Computed values

| compound | space group | functional | result |
|---|---|---|---|
| hexagonal HfPdGe | P-6m2 | RPA@r2SCAN | formation energy per atom -0.75 eV atom⁻¹ |
| Hf2Ge | I4/mcm | r2SCAN | density of states N(E) averaged over approximately E_F ± 0.2 eV 0.367 states/eV per atom; free-carrier plasma energy averaged over all directions 3.838 eV; in-plane Drude plasma frequency 2.926 eV; c-axis Drude plasma frequency 5.201 eV; direction-averaged ρλ 18.19 10⁻¹⁶ Ω m²; basal-plane ρλ 28.29 10⁻¹⁶ Ω m² |